DFT results

| formula | symmetry | method | density of states within about 0.4 eV of the Fermi energy [states/eV per atom] |
|---|---|---|---|
| AlY2 | Pnma | r²SCAN | 0.848 |